Calculations on Cl atom transfer from adsorbed Nb(CH<sub>3</sub>)<sub>3</sub>Cl to the Si-terminated NbSi<sub>2</sub>(10-12) surface, leaving Nb(CH<sub>3</sub>)<sub>3</sub>* with r2SCAN+rVV10//rev-vdW-DF2 (remark: the same calculation in rev-vdW-DF2 missed its lab check; the barrier may be far too high, as the path may not begin at the reactant's lowest pose) yield an activation energy (E<sub>a</sub>) relative to the adsorbed reactant state of 0.47 eV.
With LDA, we obtain for monoclinic P21/c HfO<sub>2</sub> co-doped with Y (3.12%) and Ta (3.12%) on the cation sublattice (stress-free, one quasi-random Hf30YTaO64 cell) a mean static k value at fixed strain of 17.7, a smallest principal static relative permittivity, strain-clamped of 14.4, an intermediate principal component of the static permittivity tensor (clamped) of 18.4 and a maximum principal value of the clamped static dielectric tensor (constant strain) of 20.4.
With LAK on r2SCAN geometries, we obtain for ZnO:Ge (P6₃mc) with [Ge] = 5.9×10²⁰ cm⁻³ (1.39% of Zn sites) (periodic array of neutral dopants, at the undoped r2SCAN lattice, no spin-orbit coupling) (remark: the same calculation in HSE06 missed its lab check) a Fermi level with the valence band maximum set to zero of 2.568 eV, a blue shift of the absorption edge of 1.243 eV, an optical (conductivity) effective mass of electrons of 0.470 m_e and an unscreened plasma energy ħω_p of 1.86 eV.
With LAK on r2SCAN geometries, we obtain for a Zn atom (bonded to 4 O; 2.47 Å from the defect) at interstitial H (charge +1; as a hydroxyl; nearest metals Zn at 2.5 Å, Zn at 2.5 Å, Zn at 2.5 Å, Zn at 2.6 Å and Zn at 2.7 Å) in amorphous In-Zn-O with In:Zn = 1:3 (remark: such values missed their lab check; a learned potential made the glass) a zinc-67 quadrupolar coupling C_Q of -11.7 MHz.
Calculations on CH<sub>3</sub>CH(CH<sub>3</sub>)OH on W(110) with RPBE//rev-vdW-DF2 (remark: the same calculation in rev-vdW-DF2 missed its lab check) yield an adsorbate binding energy (negative = attractive) of -0.25 eV and a ΔE<sub>form</sub> with CH<sub>4</sub>, H<sub>2</sub>O and H<sub>2</sub> gases as the energy reference of 2.34 eV.
With B2GP-PLYP-D3(BJ)//ωB97X-D3(BJ), we obtain for the gas-phase dissociative ionization e⁻ + CF3CF2CH3 → CH3CF2CF2⁺ + F + 2 e⁻ (parent molecule: 1,1,1,2,2-pentafluoropropane) (remark: this method's mean absolute error is over its lab check's limit) a thermochemical onset at 0 K of 13.85 eV.
Calculations on the electron-induced dipolar dissociation of gaseous SnHCl<sub>2</sub> into Cl⁻ and rearranged SnHCl⁺ with B2GP-PLYP-D3(BJ)//ωB97X-D3(BJ) (remark: not checked against measurements) yield a thermochemical onset at 0 K of 7.34 eV.
Calculations on interstitial S in Rh [Fm-3m] (under 1 bar of S2, if no compound forms) with RPBE on rescaled r2SCAN geometries (remark: not checked against measurements) yield a log10 of the sulfur solubility (atoms per host atom) at 100 °C of -23.4, a log10 of the sulfur solubility (atoms per host atom) at 400 °C of -15.4 and a log10 of the sulfur solubility (atoms per host atom) at 800 °C of -11.6.
With r2SCAN+rVV10, we obtain for Pd grown pseudomorphically on Ti(0001) (1 monolayer) (remark: the slab's magnetism may be an artefact) a work function Φ of 4.11 eV, a d<sub>min</sub> between first-ML atoms and substrate Ti of 2.60 Å, an absolute Hirshfeld spin moment per atom of the top layer of 0.00 Bohr magnetons and a surface d-band center vs. E<sub>F</sub>, top layer of -2.72 eV.
With r2SCAN, we obtain for an In atom (bonded to 6 O; 3.23 Å from the defect) at an O vacancy holding one H (charge -1; as H on metal; the missing O was bonded to 1 In and 2 Ga; nearest metals Ga at 1.6 Å, In at 1.6 Å, Ga at 2.2 Å, In at 3.1 Å and Ga at 3.6 Å) in a-InGaZnO<sub>4</sub> (cooling rate 3 K/ps) (remark: such values missed their lab check, which had only other elements; a learned potential made the glass; metals trap two of the electrons, and in HSE06 such forms are almost never as stable as charge +1) a C_Q(¹¹⁵In) of -259 MHz and an EFG tensor asymmetry of 0.86.
With r2SCAN+rVV10, we obtain for the 180° DW on (100) in o-Zr<sub>0.75</sub>Hf<sub>0.25</sub>O<sub>2</sub> (Pca21) (with the tetragonal pattern kept and the polar layers shifted by half a cell, cations ordered with one Hf in each 12-atom cell) a d<sub>mean</sub>(Zr) inside a domain of 2.160 Å, a d<sub>mean</sub>(Hf) inside a domain of 2.144 Å, a mean bond length of Hf at the wall of 2.142 Å, a mean bond length of Zr at the wall of 2.175 Å, an average Zr bond length at the saddle point of domain-wall motion of 2.164 Å and an average Hf bond length at the saddle point of domain-wall motion of 2.116 Å.
With LAK on r2SCAN geometries, we obtain for an In atom (neighbours O at 2.01, 2.07, 2.09, 2.13 and 2.61 Å; nearest metal In at 3.33 Å; 2.3 Å from the defect) at an O vacancy (charge +1; the missing O was bonded to 4 In; nearest metals In at 1.9 Å, In at 2.2 Å, In at 2.3 Å, In at 2.6 Å and In at 3.6 Å) in am-In<sub>2</sub>O<sub>3</sub> (remark: a learned potential made the glass; it may ionize in a larger cell; this form is never the stable one in HSE06) an integrated s spin density within the atom's PAW sphere of 0.003 electrons, a l = 1 projected spin population in the atom's PAW augmentation sphere of 0.001 electrons and a d component of the site-projected spin magnetisation (PAW sphere) of 0.003 electrons.
With LDA, we obtain for polar o-Hf<sub>0.5</sub>Zr<sub>0.5</sub>O<sub>2</sub> with 6.25% of the cations replaced by Y and 1.56% of the O sites left vacant as compensation ((001) film at +1% biaxial strain, one quasi-random Hf15Zr15Y2O63 cell, uniform polarization reversal through the tetragonal structure) (remark: the same calculation in r2SCAN+rVV10 missed its lab check; the tetragonal structure is no minimum here, so the path may pass by others; real films switch at far lower fields) an E<sub>c</sub>,int from the path's maximum slope, forward direction of 10.2 MV/cm and an intrinsic coercive field for backward switching, from the steepest slope of the energy path of 8.7 MV/cm.
Calculations on an O-for-N substitution in wurtzite GaN [P6<sub>3</sub>mc, #186] (charge +1, no free-carrier scattering, 1e20 defects/cm³, averaged over directions) with r2SCAN + T-matrix and Boltzmann transport (remark: this method missed its lab check on dopants that give free carriers) yield a LTC at 300 K with the defect modelled solely by its mass difference ΔM of 240 W/m-K.
Calculations on pseudomorphic Os on Ti(0001) (3 monolayers) with r2SCAN+rVV10 (remark: the slab's magnetism may be an artefact) yield a work function Φ of 5.16 eV, a d<sub>min</sub> between first-ML atoms and substrate Ti of 2.59 Å, an absolute Hirshfeld spin moment per atom of the top layer of 0.00 Bohr magnetons and a surface d-band center vs. E<sub>F</sub>, top layer of -1.65 eV.
With r2SCAN+rVV10, we obtain for the reaction SiH3CH3(g) → SiH2CH3* + H* (dissociative adsorption) at the two atoms of one dimer (bare Ge and bare Ge) on clean Si(001)-2×1, with its top layer of Ge (2.36 nm² cell) (remark: not checked against measurements) an E<sub>ads</sub> of the unreacted molecule (negative = bound) of -0.52 eV and a reaction energy relative to the separated reactants of -1.68 eV.
Calculations on Gd on W's site in 2H-WS2 [P63/mmc] with G₀W₀@r2SCAN + r2SCAN+rVV10 relaxation energies (remark: the carriers may be the host's own; not converged with the cell's size; a doubtful quasiparticle; not checked against measurements; 4f levels left out) yield a trap level E<sub>t</sub> − E<sub>v</sub> (0/-) of 0.20 eV.
With HSE06, we obtain for Ti on La's site in hexagonal La2O3 [P-3m1] (remark: less sure for a partly filled d or f shell; r2SCAN misplaces the host's 4f levels; a charge may not be stable; an unsure finite-size correction; the host's gap may be too narrow; this method missed its lab check) a trap level E<sub>t</sub> − E<sub>v</sub> (4-/5-) of 5.23 eV and a trap depth E<sub>c</sub> − E<sub>t</sub> (4-/5-) of 0.05 eV.
With r2SCAN+rVV10//rev-vdW-DF2, we obtain for the elementary step cyclo[C(CC)CCC(CH<sub>2</sub>)CHCH]* + O* -> cyclo[C(CC)CCC(CH)CHCH]* + OH* on the Ru(10-15) surface (remark: not checked against measurements) a surface reaction energy ΔE, each adsorbate in its own cell of 0.66 eV.
Calculations on Mo on Al's site in Al5Mo [R-3c] (the 12c Al site) with PBEsol + defect scattering theory (remark: not checked against measurements) yield an average residual resistivity per at.% over crystal directions, dilute limit of 52.9 μΩ cm per at.%.
Calculations on the Ge-H cleavage reaction between the HF<sub>2</sub>⁻ anion and SiGe in aqueous media (cluster model: Ge(SiH<sub>3</sub>)(OH)<sub>2</sub>-H) (3 further explicit waters, etchant at 1 mol/L, associative path) with r2SCAN-D4/SMD//B3LYP-D4 (remark: this method missed its lab check) yield a ΔG(separated reactants → reactant complex) at 25 °C of 9.6 kJ/mol, a first transition-state free energy with respect to infinitely separated reactants (germanium–fluorine bond formation and hydrogen transfer, 25 °C) of 39.3 kJ/mol, a Gibbs free energy change for forming the intermediate adduct from the separated reactants at 25 °C of 30.4 kJ/mol, a free energy of the second transition state (Ge–H bond breaking and hydrogen transfer) with respect to the isolated reactants at 25 °C of 86.2 kJ/mol and a G<sub>rel</sub> of the product complex (25 °C, reference: infinitely separated reactants) of -28.2 kJ/mol.
Calculations on CH<sub>3</sub>CHCH<sub>2</sub>(ads) → CH<sub>2</sub>CHCH<sub>2</sub>(ads) + H(ads) on CoSi<sub>2</sub>(110) with mixed Co/Si termination with RPBE//rev-vdW-DF2 (remark: not checked against measurements) yield a surface reaction energy ΔE, each adsorbate in its own cell of 0.62 eV.
Calculations on the gas-phase dissociation ZnH(OEt)⁻ → Zn(OEt) + H⁻ with ωB97M-V//ωB97X-D3(BJ) (remark: not checked against measurements; the ion is at best metastable) yield a D(0 K) of 2.63 eV.
Calculations on the initial uptake of MoOCl4 after the inhibitor acetylacetone (enol) (100 Pa; a full layer wherever it stays) on clean W(110) compared with amorphous SiO<sub>2</sub> with an OH density of 4.1 nm⁻² (precursor at 10 Pa) with transition-state theory on rev-vdW-DF2//r2SCAN+rVV10 (no better than guessing on published processes) (remark: this method missed its lab check on sticking probabilities; first steps on ideal surfaces, not a film's selectivity; one patch of a glass that a learned potential made; the limits are for a further step that takes 1 s or no time; the slab has a lower form; this approach missed its lab check on selectivity; uptake on W(110) is rough) yield a lower limit of log10 of the uptake-rate ratio W(110)/SiO<sub>2</sub> at 250 °C of -6.3, a lower limit of log10 of the uptake-rate ratio W(110)/SiO<sub>2</sub> at 400 °C of -7.9, a lower limit of log10 of the uptake-rate ratio W(110)/SiO<sub>2</sub> at 550 °C of -8.8, an upper limit of log10 of the uptake rate on W(110) over that on SiO<sub>2</sub> at 250 °C of 2.2, an upper limit of log10 of the uptake rate on W(110) over that on SiO<sub>2</sub> at 400 °C of 2.0 and an upper limit of log10 of the uptake rate on W(110) over that on SiO<sub>2</sub> at 550 °C of 1.7.